According to r²SCAN, a Zn atom (bonded to 4 O; 4.00 Å from the defect) at interstitial H (charge +1; as a hydroxyl; nearest metals Zn at 2.4 Å, Ga at 2.4 Å, Ga at 2.5 Å, Zn at 2.6 Å and Ga at 2.7 Å) in non-crystalline Ga-Zn oxide of metal composition Ga:Zn = 2:1 (remark: not checked against measurements; a learned potential made the glass; without the cell's charged background, about 0.2 eV higher per unit of positive charge; with the core hole its sign may differ) has an initial-state Zn 1s binding energy relative to the average for zinc in the defect-free film of -0.24 eV and a Zn 1s binding energy shift without final-state effects, relative to the same atom in the absence of the defect of -0.04 eV.
According to optB88-vdW//rev-vdW-DF2, the dissociation of adsorbed N₂H₄ into adsorbed NH₂NH and H on (CH₃)₃CN-precovered Mo(321) (3.0 (CH₃)₃CN per nm²) (cell cross-section 1.67 nm^2) (remark: the same calculation in rev-vdW-DF2 missed its lab check on clean surfaces' barriers; the layer has a lower arrangement that the search missed; the search may have missed a lower arrangement of the layer; any barrier to entering the layer is left out) has a saddle-point energy with respect to the gaseous reactant of -1.01 eV.
According to HISS + one-dimensional multiphonon theory with HSE06 coupling, Ti on Si's site next to interstitial H in beta-Si3N4 (P63/m) (net spin 1 μB at charge 0 and 0 μB at charge -1, in a metastable form at charge -1) (remark: a lower electronic state was found; such values missed their lab check badly, and real capture can be far faster) has an electron trapping cross-section at 300 K, direct multiphonon mechanism, trap charge 0 before capture of 7e-15 cm².
At the PBEsol ΔSCF on r²SCAN+rVV10 geometries level, a surface N atom (bonded to 5 Ta, and to Si of the adsorbate; 0.6 Å below the adsorbate-free surface's top heavy atom) beside intact adsorbed Si2H6 on clean c-TaN(100) with a distorted structure (areal coverage of 0.65 per square nanometer) (remark: its lab check passed, but had no case like this; the thin slab distorts; the surface is metastable, as it has a lower form; the slab is probably too thin, so it may be 0.4 eV off; at best metastable, as a reacted form is lower) shows a N 1s core-level binding energy relative to EF (calibrated against one experimental peak) of 398.12 eV and an EB(N 1s) − EB(substrate N 1s) of -0.51 eV.
At the r²SCAN-D4//ωB97X-D3(BJ) level, the reactant complex of the gas-phase ligand exchange WH2Cl3 + BH3 → WH3Cl2 + BH2Cl (doublet) (remark: not checked against measurements; a structure keeps a stray imaginary mode; strong spin-orbit coupling is left out) shows an enthalpy at 298 K with respect to the infinitely separated reactants of -128.1 kJ mol⁻¹.
At the r²SCAN+rVV10 with HSE06 band edges level, a Pd_As center in monoclinic arsenic selenide (C2/m, No. 12) (4i Wyckoff site, 3 Se neighbours, mean distance 2.47 Å) (remark: a further charge may be stable; this method missed its lab check) shows a lower limit of the stable charge states of -3 e.
According to PBE0-D3(BJ)//ωB97X-D3(BJ), the protonolysis reaction MoO₂Br₂(g) + PH₃(g) → MoO₂(PH₂)Br(g) + HBr(g) (remark: the same calculation in ωB97M-V missed its lab check on transition metals' reaction enthalpies) has a reaction enthalpy ΔHr (298 K) of 79.7 kJ mol⁻¹.
At the r²SCAN level, vacancy-mediated migration of osmium in tetragonal copper dialuminide (I4/mcm, No. 140) (substitutional on the Al site, paired with an Al vacancy, chemical potentials limited by the elemental phases or spontaneous vacancy formation, competing compounds neglected) (remark: this method missed its lab check; diffusion in real samples may be far faster) shows a Q with thermal equilibrium vacancies (Cu-rich limit) of 2.13 eV and a Q with thermal equilibrium vacancies (Al-rich limit) of 2.37 eV.
According to BEEF-vdW on rev-vdW-DF2 geometries, an ordered monolayer of the alcohol C18H38O (R-OH → RO* + ½ H2, R = octadecyl) on (111) face of bare aluminum (remark: not checked against measurements; a thicker slab binds a little more weakly; a small difference, which magnifies errors) has a reaction energy ΔEr per molecule inserted into the monolayer (from 3.63 to 4.15 molecules/nm², negative if downhill) of -2.1 eV and a reaction energy ΔEr per molecule inserted into the monolayer (from 4.15 to 4.84 molecules/nm², negative if downhill) of 0.3 eV.
At the r²SCAN level, an Ta atom occupying an Ru site in amorphous Ru₅₀Ti₅₀ (site-averaged) (remark: not checked against measurements; a learned potential made the glass; only 2 sites gave a value; sites were chosen for an easy hop of the host's atom) shows a hopping barrier to a neighbouring vacant Ru site of 0.70 eV.
According to HISS, an Al vacancy near the interface of SiO₂ on polar Al₀.₂₅Ga₀.₇₅N surfaces (Al₀.₂₅Ga₀.₇₅N side of interface 1 (metal face (0001), against SiO₂), 5.8 Å deep, coordinated by 4 N) (remark: one site in one model; the same calculation in HSE06 missed its lab check) has an Et − Ev (0/-1), Al₀.₂₅Ga₀.₇₅N of 1.91 eV.
According to HSE06 on r²SCAN geometries, interstitial Y in a-SiOₓ with stoichiometry parameter x = 1.5 (q = +1 e, Fermi level in mid-gap, arithmetic mean over the global-minimum sites of the cells) (remark: not checked against measurements; the glass is a bond-switching model; the glass settled further in some cells) has a solution energy with a gas-phase Y atom as reference of -3.92 eV.
At the DD-RSH-CAM level, an Agᵢ center in C-type dysprosia (remark: a lower state may be missing; the carriers may be the host's own; less sure for a partly filled d or f shell; a charge may not be stable; the host's gap may be too wide; this method missed its lab check) shows an E(+3/+2) - E_VBM of 1.13 eV and an E_CBM - E(+3/+2) of 5.59 eV.
At the r²SCAN+rVV10 level, the reaction S-S + HBr → S-Br + H-S of one molecule with one S-S bond in a-GeS₂ (at one 2.06 Å bond picked as typical, with the attacked S bonded to 2 S, and the leaving S to 1 S and 1 Ge at an angle of 96° to the bond, with the molecule beside it, before it reacts) (remark: a learned potential made the glass) shows a S(attacked)–S(leaving) distance of 2.07 Å, a separation between the S under attack and the incoming molecule's Br of 3.58 Å, a Br–H distance (Br from the molecule, H the transferred atom) of 1.44 Å and an interatomic distance between the departing S and the migrating H of 2.53 Å.
At the r²SCAN level, a nearest-neighbor Oᵢ–Zr_In pair in cubic indium(III) oxide (C1-symmetric defect with net charge -1) shows a bond length r(O–Zr) at the defect centre (80-site cell, one-point Brillouin-zone sampling) of 2.005 Å and a net integrated spin magnetization of 0 μB.
At the HSE06 level, a nearest-neighbor Mg_Hf–F_O pair in HZO (Pc, No. 7) (polar orthorhombic phase, Hf and Zr in alternate (001) planes, charge 0, spin 1/2, on the O site with 1 Hf and 2 Zr at a mean 2.11 Å, about C1 symmetry, nucleus: Mg with 6 O at 2.09 to 2.34 Å and 1 F at 2.28 Å, part of the defect, 2.1 Å from the atom with the most spin) (remark: this charge is never the stable one; the isotropic part lacks core polarization) shows a smallest-magnitude principal value of the ²⁵Mg hyperfine tensor of 2.42 MHz, an intermediate-magnitude principal value of the ²⁵Mg hyperfine tensor of 3.13 MHz and a magnesium-25 hyperfine interaction along the principal axis of strongest coupling of 3.15 MHz.
At the r²SCAN level, an O atom (bonded to 1 In and 3 Ga; 3.73 Å from the defect) at an O vacancy (charge 0; the missing O was bonded to 3 In and 1 Ga; nearest metals Ga at 1.8 Å, In at 2.0 Å, In at 2.0 Å, In at 2.8 Å and In at 3.6 Å) in non-crystalline In-Ga oxide of metal composition In:Ga = 1:2 (remark: such values missed their lab check; a learned potential made the glass) shows a ¹⁷O NMR quadrupolar coupling parameter C_Q of -2.18 MHz and an EFG tensor asymmetry of 0.55.
According to PW6B95-D3(BJ)//ωB97X-D3(BJ), the gas-phase oxidative addition Ru(Me-amd)2(CO) + CH3OH → RuH(Me-amd)2(CH3O)(CO) (Me-amd: N,N'-dimethylacetamidinate) (remark: the same calculation in ωB97M-V missed its lab check on activation energies; part of the path wasn't followed, so the barrier may be higher) has a singlet TS enthalpy relative to isolated reactants (T = 298 K) of 78.3 kJ mol⁻¹.
At the optB86b-vdW level, a bilayer of GaSe-type Ga2SSe (S-Ga-Ga-Se from the bottom) on GaSe sliding from AbbA BaaB to AbbA CbbC stacking (sites labeled bottom to top, uppercase for anions and lowercase for cations, strained to the same lattice parameter) (remark: not checked against measurements; sensitive to the choice of valence shells) shows an interlayer binding energy (in AbbA CbbC stacking) of 18.76 meV/Å², a sliding energy barrier out of the AbbA CbbC stacking of 16.30 meV per unit cell, a sliding barrier per area (out of AbbA CbbC stacking) of 1.356 meV/Å², a sliding barrier height leaving AbbA BaaB stacking of 12.92 meV per unit cell and a peak interlayer shear stress (out of AbbA CbbC stacking) of 317 MPa.
According to CCSD(T)//ωB97X-D3(BJ), the gas-phase dissociative ionization e⁻ + Y(NHMe)3 → Y(NHMe)2⁺ + NHMe + 2 e⁻ (remark: not checked against measurements) has a thermochemical threshold Eth(0 K) of 9.17 eV.
According to HSE06, interstitial H near the interface of amorphous HfO2 on amorphous Al2O3 (1.1 Å into the amorphous Al2O3 from interface 1, bonded to 1 O at charge +1, bonded to 1 Al + 1 Hf at charge -1) (remark: one site in one model; one charge is only metastable; its depth differs with its charge; this method missed its lab check; includes rebonding) has a mass-weighted distortion ΔQ (+1/0) of 18.0 amu^½ Å.
At the ωB97X-D3(BJ) level, the vapor-phase ligand metathesis of SiHCl(CH₃)₂ with Al(CH₃)₃ giving SiH(CH₃)₃ and Al(CH₃)₂Cl shows an entropy change from separated reactants to the transition state on the singlet potential energy surface at 298 K and 1 bar of -184.2 J/(mol K) and a ZPE contribution to ΔH‡ relative to the separated reactants on the singlet surface of 7.7 kJ mol⁻¹.
At the DD-r²SCAN level, a P_Al center in aluminum nitride (spin-polarized, total moment 1 μB at charge state -3 and 0 μB at charge state -4) (remark: one charge is never the lowest (negative U); an unsure charge correction; such values missed their lab check) shows a 0 K emission peak width (FWHM) for capture of a VBM hole by the -4 charge state of 0.54 eV.
At the r²SCAN on r²SCAN+rVV10 geometries level, the reaction W-O + HBr → W-Br + H-O of one molecule with one W-O bond in amorphous WO3 (lowest found in a search over such bonds) (remark: the same calculation in r2SCAN+rVV10 missed its lab check on reaction energies; a learned potential made the glass; its cells are open ones, with large voids; the search is unsure in glasses with a metal) shows an energy of reaction from the separated gas molecule and glass, negative when energetically favored of -1.04 eV.